Simulation summary

[DFT (r2SCAN)] Li2Nb2Se3S (space group P3m1), +3% uniaxial strain along [11-20]: softest optical mode frequency at q = 0 (negative if unstable) = 46.38 cm⁻¹
[DFT (r2SCAN)] rhombohedral Al7 As2 Sb5 (space group R3m, No. 160), +2% strain applied along the [11-20] axis: softest optical mode frequency at q = 0 (negative if unstable) = 33.05 cm⁻¹
[DFT (PBEsol)] hexagonal cesium magnesium iodide (CsMgI₃) (space group P6₃/mmc, No. 194): softest optical mode frequency at q = 0 (negative if unstable) = 16.63 cm⁻¹
[PET-OMat-S (machine-learned potential)] monoclinic Ge1 Se4 Sn1 (space group C2, No. 5), -3% axial strain along [100] at fixed cross-section: softest optical mode frequency at q = 0 (negative if unstable) = 43.50 cm⁻¹
[HISS+SOC] orthorhombic I3 Rb2 Tl1 (space group Immm, No. 71), (001)-plane biaxial strain: -1.5%: softest optical mode frequency at q = 0 (negative if unstable) = 24.37 cm⁻¹
[DFT-LDA] tetragonal As1 Ba1 H1 Mg1 (space group P4/nmm, No. 129): softest optical mode frequency at q = 0 (negative if unstable) = 81.54 cm⁻¹
[r2SCAN+rVV10] tetragonal Se2 Ti3 (space group I4/mmm, No. 139): softest optical mode frequency at q = 0 (negative if unstable) = 85.37 cm⁻¹
[hybrid DFT (HSE06)] cubic magnesium peroxide, -3% strain applied along the [001] axis: softest optical mode frequency at q = 0 (negative if unstable) = 223.2 cm⁻¹
[DFT (r2SCAN)] monoclinic zinc molybdate (ZnMoO₄) (space group P2₁/c, No. 14), (001)-plane biaxial strain: -1.5%: softest optical mode frequency at q = 0 (negative if unstable) = -25.59 cm⁻¹, mean electronic dielectric constant ε∞ = 2.330, directionally averaged long-wavelength refractive index = 1.526
[hybrid DFT (HSE06)] hexagonal Ge2 Ni3 Sn1 (space group P6/mmm, No. 191): softest optical mode frequency at q = 0 (negative if unstable) = 68.34 cm⁻¹
[DFT (PBEsol)] orthorhombic palladium diarsenide (PdAs₂) (space group Pnnm, No. 58): softest optical mode frequency at q = 0 (negative if unstable) = 96.26 cm⁻¹, electron-phonon mass enhancement parameter λ = 0.232, electron mean free path at room temperature = 15.15 nm
[DFT (PBEsol)] Ga3PAsN (space group Imm2): softest optical mode frequency at q = 0 (negative if unstable) = 72.93 cm⁻¹